Computed values

We ran DFT-HSE06 on Ta3Cr2Mo4 (P-3m1) (+2.25% [1-100] uniaxial strain, lateral dimensions fixed) and found that its theoretical Eg is 0.0 eV.